Simulation summary

The initial uptake of bis(ethylbenzene)molybdenum with no inhibitor on bare Mo(110) versus α-cristobalite SiO2(101) with 4.9 Cl per nm² (precursor at 10 Pa) was studied in transition-state theory on optB88-vdW//r2SCAN+rVV10 (no better than guessing on published processes) (remark: r2SCAN+rVV10 missed its lab check on sticking probabilities; first steps on ideal surfaces, not a film's selectivity; this approach missed its lab check on selectivity; uptake on Mo(110) may be too high; uptake on chlorinated cristobalite is rough), where its log10 of the uptake rate on Mo(110) over that on chlorinated cristobalite (150 °C) equals 24.5, its log10 of the uptake rate on Mo(110) over that on chlorinated cristobalite (250 °C) equals 20.6 and its log10 of the uptake rate on Mo(110) over that on chlorinated cristobalite (350 °C) equals 18.0.